GaAsO4 (Cmmm) | r²SCAN | crystallographic density D$_{x}$: 6.056 g/cc | mean NN distance: 1.841 Å | length of lattice vector a: 6.106 Å | b-axis lattice constant: 6.511 Å | cell length c: 2.878 Å | mean Ga-site bond distance (CN = 6): 1.959 Å [measured: GaAsO4 (hexagonal, P3121): density = 4.2 g/cm³]
monoclinic MgCu$_{2}$In$_{2}$S$_{5}$ (Cm, No. 8) | PET-OMat-S (machine-learned potential) | formation energy per atom: -0.67 eV per atom
monoclinic Ba$_{4}$AsSbBr$_{2}$ (P2/m, No. 10) | r2SCAN+D4 (remark: doubtful) | hole eff. mass (directional harmonic avg.): 0.826 m_e
monoclinic ZrSnSi$_{2}$CGe$_{3}$ (Cm, No. 8) | PET-MAD-S 1.6 (machine-learned potential) | formation energy per atom: 0.17 eV per atom
monoclinic BaO$_{4}$ (P2/m, No. 10) | r2SCAN+D3(BJ) (remark: without LO-TO splitting) | highest Γ-point phonon frequency: 1213 cm^-1
tetragonal IrNi$_{2}$MgB (P4/mmm, No. 123) | HSE06 | calculated band gap: 0.00 eV
monoclinic Be$_{3}$Cd$_{2}$STe$_{4}$ (Cm, No. 8) | PBEsol+D3(BJ) | calculated band gap: 1.12 eV
triclinic MgIn$_{2}$Se$_{2}$S$_{2}$ (P1, No. 1) | r2SCAN+D3(BJ) | hole eff. mass (directional harmonic avg.): 0.514 m_e
tetragonal LaLuV$_{2}$O$_{8}$ (I$\bar{4}$m2, No. 119) | PBEsol | extraordinary minus ordinary refractive index: 0.210
MgZn3O4 (P-4m2), +2% biaxial strain in the (001) plane | r²SCAN | strain-induced change in total energy: 2.840 meV atom⁻¹ | average in-plane stress (tensile positive): 1.899 GPa
tetragonal Cs$_{2}$PbCl$_{3}$I (I4mm, No. 107) | PBEsol | orientationally averaged electronic relative permittivity ε$_{r}$,∞: 3.494 | static refractive index n(0) averaged over directions: 1.869
cubic RhTi$_{3}$ (Pm$\bar{3}$m, No. 221) | PET-OMat-S (machine-learned potential) | volume per atom: 16.0 A^3/atom